DFT results

| crystal | space group | system | method | remark | result |
|---|---|---|---|---|---|
| SnIn4Te5(110) slab | I4/mmm | 12.4 Å film | DFT-r2SCAN | - | workfunction 4.39 eV |
| Ni8Co4Fe(001) slab | C2/m | 10.1 Å film | BEEF-vdW | doubtful: it includes the strain energy of another functional's geometry | γ_surf 2.62 J m-2 |
| InAg2Mg | Fm-3m | Cd_{Ag}, 1 in 16 | DFT-PBEsol | - | energy of substitution 0.57 eV |
| RuZr6Te2 | P-62m | - | rSCAN | doubtful: it includes the strain energy of another functional's geometry | formation energy per atom -0.68 eV per atom |
| CoMnB2(010) slab | Pmc21 | 11.9 Å film | DFT-HSE06 | doubtful: the cells may be in different spin or electronic states, so their differences needn't come from the stated change | magnetic moment per atom 1.17 μB/atom |
| BiSeBr | P63mc | 2D form, 3 layers | rev-vdW-DF2 | doubtful | E_vac − E_CBM 5.79 eV |
| Zr3O(11-20) slab | P6322 | 14.0 Å film | DFT-PBEsol | - | workfunction 3.38 eV |
| Al3In3P5Sb | P3m1 | Ge_{Al} (site 2 of 3), 1 in 12 | DFT-r2SCAN | - | cell length a 4.091 Å; c 20.28 Å; doped-site bond distance d_avg, averaged over the 4 nearest neighbours 2.585 Å; relative change in volume per atom 0.498 % |
| Sn3Al3Ir4 | P2/m | - | DFT-r2SCAN | - | volume 17.5 Å3/atom |
| Ca3ScAu4 | P4/mmm | Zn substituting for Au (14-fold site), 1 in 16 | r2SCAN+SOC | doubtful: it includes the strain energy of another functional's geometry | energy of substitution 1.22 eV |
| RuCa2LiO6 | P21/c | neutral V_{Ca}, 40-atom cell | DFT-r2SCAN | - | electronic density of states near the Fermi level (within about 0.4 eV) 0.341 states/eV per atom; spin polarization near EF 44.72 %; total magnetization of the cell 1.983 μB; maximum local spin moment 0.412 μB |
| Ti3AgTe6 | R-3 | (10-10) surface, 7.6 Å film | DFT-r2SCAN | doubtful: it includes the strain energy of another functional's geometry | γ_surf 0.41 J m-2 |